DFT results

Crystal; Space group; Theory; Transverse wave speed cT in a polycrystalline solid [km/s]; θD from the mean sound velocity [K]
Hg2CdZnTe4; Cm; Stillinger-Weber (force field); 1.567; 164.3
Hg6SeSTe4; Cm; PET-MAD-S 1.6 (machine-learned potential); 1.277; 133.8
PtWTa2; Ama2; PET-OMAD-S (machine-learned potential); 2.197; 288.9
CdFrI3; C2/m; DFT (PBEsol); 0.781; 72.28
Cu4Mg2SiGeS6Se2; Cm; SevenNet-0 (machine-learned potential); 2.297; 283.0
Zn4Ca3SrO8; Pm; MACE-MPA-0 (machine-learned potential); 3.199; 449.1
Ga4AuAgLa2; Amm2; PET-OMat-S (machine-learned potential); 2.147; 255.3
Li3NaH12Si8O24; P1; MACE-MPA-0 (machine-learned potential); 3.525; 524.0
Zn10Ti7ZrHf2; I4mm; DFT (PBEsol); 2.675; 356.0
Al3Fe4Si; P4/mmm; DFT (PBEsol); 4.451; 658.8
Hf2Zr4S3; P-1; PET-MAD-S 1.6 (machine-learned potential); 2.950; 360.7
Nb4VSn2; R-3m; DFT (PBEsol); 2.771; 352.7
TaZrBa2O6; Fm-3m; DFT (r2SCAN); 3.574; 488.1
Li6Be3Si2Ge; Imm2; optB88-vdW; 4.938; 704.0
BiCa4Sb3O14; C2/m; SevenNet-0 (machine-learned potential); 3.669; 509.0
Zn12Ru3Fe; Amm2; PET-OMat-S (machine-learned potential); 2.602; 360.5
IrNi3Mo2Hg2; I4mm; PET-OMat-S (machine-learned potential); 2.125; 288.2
Hg3ZnS2Se2; C2; Stillinger-Weber (force field); 1.804; 205.5
Al4Sb3P; P-43m; SOGGA11; 2.652; 294.7
Ag6Ti2ZrHf3; Cmm2; PET-OMat-S (machine-learned potential); 2.165; 270.4
BiCa2SbO7; Imma; SevenNet-0 (machine-learned potential); 3.381; 465.0
V2CoNi2Si4; P3m1; DFT (PBEsol); 3.502; 494.8
Ti3Ru3IrPt2Sn3; Imm2; MACE-MPA-0 (machine-learned potential); 2.516; 334.1
Hg2Cd3Se2S3; Imm2; PET-MAD-S 1.6 (machine-learned potential); 1.518; 170.0